LaScPt2Zn [I-4m2], (100) face, 8.1 Å film by DFT-r2SCAN -> surface energy 1.3 J/m²
WCoPt [Imm2], (110) surface, 10.9 Å film by DFT (LDA) (remark: doubtful: it includes the strain energy of another functional's geometry) -> surface energy 2.7 J/m²
Ti3Cu2O [P4132], (001) surface, 6.6 Å film by DFT-HSE06 (remark: doubtful: it includes the strain energy of another functional's geometry) -> surface energy 2.0 J/m²
SrScIn [P4/nmm], (100) face, 9.8 Å film by r²SCAN+SOC -> surface energy 0.9 J/m²
NaCoNi2O6 [C2/m], (100) face, 9.3 Å film by DFT-PBEsol -> surface energy 1.3 J/m²
BaCuBiSe3 [P21/m], (010) surface, 10.4 Å film by DFT-HSE06 -> surface energy 0.5 J/m²
Mn2ZrWO8 [Cmmm], (010) surface, 10.5 Å film by GAM (remark: not the ground state; doubtful: it includes the strain energy of another functional's geometry) -> surface energy 0.2 J/m²
Fr2AgAuCl6 [I4/mmm], (100) face, 14.5 Å film by HISS (remark: doubtful: it includes the strain energy of another functional's geometry) -> surface energy 0.1 J/m²
RhSbO4 [I41md], (110) surface, 11.6 Å film by DFT-r2SCAN -> surface energy 1.6 J/m²
SrIrSi [P4/nmm], (100) face, 10.2 Å film by DFT-PBEsol -> surface energy 1.2 J/m²
Lu2S2Te [Immm], (010) face, 13.1 Å film by SG4 (remark: doubtful: it includes the strain energy of another functional's geometry) -> surface energy 0.4 J/m²
UOS [P4/nmm], (100) face, 3.7 Å film by DFT-r2SCAN (remark: doubtful: it includes the strain energy of another functional's geometry) -> surface energy 0.5 J/m²